| compound | symmetry | system | theory | total magnetic moment per atom [μ_B/atom] |
|---|---|---|---|---|
| hexagonal Mn$_4$AuC$_2$As | P$\bar{6}$m2 | (11$\bar{2}$0) facet, 5.9 Å thick layer | r2SCAN+rVV10 | 1.54 |